Computed values

monoclinic ordered Mg₀.₅Cd₀.₅BeS₂ in P2₁, no. 4 was studied in HSE06, where its calculated bandgap equals 4.19 eV.
Experiment gives SnS (orthorhombic distorted rocksalt) a band gap of 1.1 eV. orthorhombic tin monosulfide in Ama2, no. 40 was studied in HSE06, where its calculated bandgap equals 0.70 eV.